- the reaction MoO2Br2(g) + 3 CH3CH(CH3)OH(g) → Mo(s) + 3 CH3C(CH3)O(g) + 2 HBr(g) + 2 H2O(g): ωB97M-V with measured sublimation enthalpies (remark: this method missed its lab check) enthalpy change of the reaction at 298 K 0.71 eV
- reaction 1/2 [RhCl(CO)2]2(g) + O2(g) → Rh(s) + 2 CO2(g) + 1/2 Cl2(g): ωB97M-V with measured sublimation enthalpies (remark: this method missed its lab check) enthalpy change of the reaction at 298 K -4.28 eV